HfZrNbN<sub>3</sub> (No. 5) / DFT-PBE / lattice parameter along the a axis: 5.522 angstrom / b-axis lattice constant: 9.649 angstrom / lattice parameter c: 3.195 angstrom